First-principles data

r2SCAN predicts that B at the Σ11 (113)[1-10] symmetric tilt grain boundary of fcc Ir (one solute per 0.86 nm² of GB, occupying the Ir site that is most compressed) (remark: this method missed its lab check; the solute relaxes over 1 Å off that site) has an energy of the segregated solute minus that of the solute on an interstitial site in bulk Ir of 0.52 eV.